Calculated properties

Formula & Symmetry & Theory & Result \\
\hline
intermetallic VPd$_6$Au$_3$ & P2$_1$/m & r²SCAN & Fermi-level DOS projected onto V 3d orbitals (per eV per V atom) 1.73; Fermi-level DOS projected onto Pd 4d orbitals (per eV per Pd atom) 0.51; Fermi-level DOS projected onto Au 5d orbitals (per eV per Au atom) 0.15 \\
intermetallic Ca$_6$Ag$_5$Au & Cmmm & r²SCAN & nearest-neighbour Ca–Au distance 3.13 Å; nearest-neighbour Ca–Ag distance 3.14 Å \\